Compound  Symmetry  Functional  Mean Be–neighbor distance (2 nearest neighbors) [angstrom]
Be3MgC8  Immm  r²SCAN+rVV10  1.832